At the r²SCAN+rVV10 level, the (001) surface of thallium(III) selenide [C2/c, No. 15] (terminated by half a layer of Se, with Se and Tl beneath, from the bulk band edges) shows an ionization potential of 4.78 eV.
At the r²SCAN+U level, Ba3Mo2O2(PO4)4 [P-1] shows a net magnetic moment of 0.07 μB per atom.
According to r2SCAN meta-GGA, the (101) surface of zircon-type ScAsO4 [I41/amd] (ending in Sc over 2 O, from the bulk band edges) has an ionization potential of 6.93 eV.
According to HSE06 hybrid DFT, the (110) surface of PbBiVO₅ [C2/m, No. 12] (Bi-terminated, with O beneath, from the bulk band edges) has an electron affinity of 2.16 eV.
According to r²SCAN+U, Sr₃Fe₂O₅ [Immm, No. 71] has a nearest neighbours (Fe–O) of 1.99 Å and a nearest neighbours (Sr–O) of 2.50 Å.
According to r2SCAN meta-GGA, a substitutionally disordered alloy of ZnₓPd₁₋ₓS (x = 0.933) [F4̄3m, No. 216] has a mean sizes of spin moments in atomic spheres (Pd) of 0.43 μB.
According to r²SCAN+rVV10 with HSE06 band edges, Al on Sn's site in MgHgSn2P4 [I-4] (site 2b at 0 0 0.5, in the growth that favours it most) has a formation energy with Fermi level in mid gap of 0.56 eV.
At the r²SCAN+U level, the (110) surface of NbVF₆ [P1̄, No. 2] (F-terminated, with F and F beneath, from the bulk band edges) shows an electron affinity of 4.16 eV.
At the r2SCAN meta-GGA level, the (110) surface of Cu₂MgGeSe₄ [I4̄2m, No. 121] (MgGeSe₂-terminated, with Se beneath, from the bulk band edges) shows an ionization potential of 5.29 eV.
According to HSE06 hybrid DFT, Y on Al's site next to interstitial H in α-Al2O3 [R-3c] has a metastable transition level above valence band (0/-1) of 4.15 eV and a metastable transition level below conduction band (0/-1) of 3.96 eV.
At the HSE06 hybrid DFT level, the (112̄0) surface of β-strontium cyanamide (SrCN₂-terminated, with SrCN₂ beneath, from the bulk band edges) shows an electron affinity of 0.54 eV.
At the r²SCAN+rVV10 level, a self-trapped hole polaron in NaLi₂CuBr₄ [I4̄2m, No. 121] shows a trapping energy of 0.38 eV, a level above valence band of 0.81 eV and a distortion energy of 0.43 eV.
At the r²SCAN+rVV10 level, the (001) surface of CaB2O(OH)6·2H2O [P-1] (ending in H over OH) shows an outer atoms move out from slab middle (H) of 0.11 Å.
According to r²SCAN with HSE06 band edges, interstitial Cu in rhombohedral BaTiO3 [R3m] (remark: further charges may be stable) has a unpaired electrons (charge +3) of 0.00, a unpaired electrons (charge +2) of 1 and a unpaired electrons (charge +1) of 0.00.
At the r2SCAN meta-GGA level, the (112) surface of LaNiSi [I4₁md, No. 109] (Si-terminated, with La beneath) shows a work function of 3.50 eV.
At the r2SCAN meta-GGA level, the (0001) surface of TmIrSn [P6̄2m, No. 189] (Ir₂Sn₃-terminated, with Tm₃Ir beneath) shows a work function of 4.59 eV.
According to r²SCAN with HSE06 band edges, lithium at the calcium position in orthorhombic calcium titanium oxide (in the growth that favours it most) (remark: further charges may be stable; By its imaginary polar vibration the perfect crystal would distort at 0 K, and these numbers are for the undistorted form) has a formation energy with Fermi level in mid gap of 0.78 eV.
At the r2SCAN meta-GGA level, the (110) surface of fluorite-type AuIn₂ (terminated by half a layer of AuIn₂, with AuIn₂ beneath) shows a tensile surface stress averaged over directions of 0.8 N/m.
According to r2SCAN meta-GGA, the (100) surface of B19 TiPt [Pmma, No. 51] (TiPt-terminated, with TiPt beneath) has a moment within spheres of topmost atoms (Ti) of 0.66 μB.
At the r²SCAN+rVV10 with HSE06 band edges level, magnesium at the copper position in BaYCuTe₃ [Cmcm, No. 63] (in the growth that favours it most) shows a formation energy with Fermi level at valence band top (charge +1) of -0.19 eV and a formation energy with Fermi level at valence band top (charge 0) of 0.94 eV.
At the r2SCAN meta-GGA level, the (100) surface of pyrite-type manganese diselenide [Pa3̄, No. 205] (Se-terminated, with Mn beneath) shows a moment within spheres of topmost atoms (Mn) of 4.30 μB.
At the r²SCAN+U level, the (110) surface of Bi₃FeO₆ [Cmc2₁, No. 36] (O-terminated, with Bi, O and Fe beneath) shows a tensile surface stress averaged over directions of 0.1 N/m.
According to r²SCAN with HSE06 band edges, aluminum at the boron position in cubic boron arsenide [F4̄3m, No. 216] (in the growth that favours it most) has a formation energy with Fermi level in mid gap of 2.09 eV.
According to r²SCAN with HSE06 band edges, O vacancy in Sn3O4 [P42/mbc] (site 8g at 0.33 0.83 0.25) (remark: further charges may be stable) has a transition level above valence band (-1/-2) of 2.27 eV and a transition level below conduction band (-1/-2) of 0.09 eV.